DFT results

[WC] Pd3In (Pm-3m): bulk modulus = 168 GPa
[MACE-MPA-0 (machine-learned potential)] MgBeZn2Se4 (Aem2, No. 39): bulk modulus = 59 GPa
[PET-OMat-S (machine-learned potential)] PdNi2Ge4 (R-3m, No. 166): bulk modulus = 122 GPa
[MACE-MPA-0 (machine-learned potential)] TiNbV2Pd12 (I4/mmm, No. 139): bulk modulus = 180 GPa
[HSE06] CaNiBr6 (R-3, No. 148): bulk modulus = 23 GPa
[PET-OMat-S (machine-learned potential)] BaRhPb3 (I4mm, No. 107): bulk modulus = 50 GPa
[PET-OMat-S (machine-learned potential)] B3P2As (Pmm2, No. 25): bulk modulus = 141 GPa
[r2SCAN] Ga3AlSbAs3 (P3m1): bulk modulus = 67 GPa
[PET-OMat-S (machine-learned potential)] SmAlH6 (R-3m, No. 166): bulk modulus = 72 GPa
[PBEsol] RuFe2AlC (P4/mmm): bulk modulus = 148 GPa
[HSE06] Li3NbO8 (I-42m, No. 121): bulk modulus = 54 GPa
[MACE-MPA-0 (machine-learned potential)] Fe2InSi (P4/mmm, No. 123), in the Fe2AlSi lattice: bulk modulus = 367 GPa
[PET-OMat-S (machine-learned potential)] Os3Pd4 (C2/m, No. 12): bulk modulus = 230 GPa
[PET-OMat-S (machine-learned potential)] ordered IrGa0.2Al0.8 (P4/mmm, No. 123): bulk modulus = 224 GPa
[MACE-MPA-0 (machine-learned potential)] Zr3Ru2Pt (P4/mmm, No. 123): bulk modulus = 176 GPa
[PBEsol] Ag7In (Fmmm, No. 69): bulk modulus = 113 GPa